{"compound": "tBuOH adsorbed on α-quartz SiO2(0001) with 9.7 geminal silanols per nm²", "system": "adsorbed without dissociation, 0.70/nm²", "method": "rev-vdW-DF2//r²SCAN+rVV10", "remark": "the same calculation in r2SCAN+rVV10 missed its lab check", "adsorbate binding energy E_b (more negative = stronger binding) [eV]": -0.72}